DFT results

hydroxylated α-cristobalite SiO2(101) (4.9 OH/nm², single silanols), etch step (*O)SiF3 + HCl(g) + NH3(g) → *OH + NH3(g) + SiClF3(g) (HCl breaking the last Si-O back bond, with NH3 as the proton's relay; once the site has reacted with 2 HF), A_cell = 1.63 nm² / HSE06-D3(BJ)//r²SCAN+rVV10 (remark: r2SCAN+rVV10 missed its lab check on barriers; a higher saddle may lie on the way; a proton is already shared or passed in the adsorbed state; the saddle covers only a later part of the step) / activation barrier relative to the adsorbed reactants 1.62 eV
amorphous Si3N4 with surface concentrations [F] = 4.3 nm⁻² and [NH] = 4.3 nm⁻², etch step (*N)2(*NH)SiF + HF(g) → (*N)2SiF2···*NH2 (HF adding across the Si-N back bond (to *NH)), reacting Si with initial Si–F 1.59 Å and Si–N 1.69, 1.80 and 1.84 Å, 1.16 nm² supercell / HSE06-D3(BJ)//r²SCAN+rVV10 (remark: r2SCAN+rVV10 missed its lab check on barriers; its edge-sharing tetrahedra may be unusually reactive; one patch of a glass that a learned potential made; one site of one small amorphous model; the surface is metastable, as it has a lower form) / activation barrier relative to the adsorbed reactants 1.80 eV / saddle-point energy relative to the separated-reactant asymptote 1.33 eV